## Janus monolayer of SnS-type Pb2SSe with the PbS half above and the PbSe half below, uniform polarization reversal at fixed lattice, s is the path length over all atoms
r2SCAN+rVV10 results
remark: not checked against measurements
E(s = 0.05 Å) − E_initial: 0.5 meV per 4-atom cell
E(s = 0.1 Å) − E_initial: 1.1 meV per 4-atom cell
E(s = 0.15 Å) − E_initial: 1.5 meV per 4-atom cell
E(s = 0.2 Å) − E_initial: 1.5 meV per 4-atom cell
E(s = 0.26 Å) − E_initial: 1.5 meV per 4-atom cell
E(s = 0.29 Å) − E_initial: 1.4 meV per 4-atom cell